| compound | space group | system | method | remark | average electron effective mass [m_e] |
|---|---|---|---|---|---|
| SrTeF6 | C2/m, #12 | - | TASK | doubtful | 1.71 |
| CaTlI3 | P2_1/m, #11 | 2D sheet, 3 monolayers | rVV10 | - | 0.75 |
| Li2AgAsS4 | I-42m, #121 | - | GGA-PBEsol | - | 0.49 |
| Bi5SbS4Te5 | Cm | - | HSE06+D3(BJ) | doubtful | 0.19 |